First-principles data

1. Sr<sub>4</sub>N<sub>2</sub>HI (space group R-3m): r²SCAN hole mass (in the ab plane) 11 m_e